Simulation summary

Calculations on an O atom (bonded to 1 In, 1 Ga and 1 Zn; 3.76 Å from the defect) at interstitial H (charge -1; as a hydroxyl; nearest metals Zn at 2.5 Å, Ga at 2.7 Å, Zn at 2.7 Å, In at 2.8 Å and Zn at 2.8 Å) in non-crystalline InGaZnO4 with LAK on r2SCAN geometries (remark: such values missed their lab check; a learned potential made the glass; metals trap two of the electrons, and in HSE06 such forms are almost never as stable as charge +1; includes a lasting rearrangement of the glass) yield a ¹⁷O NMR quadrupolar coupling parameter C_Q of 5.23 MHz.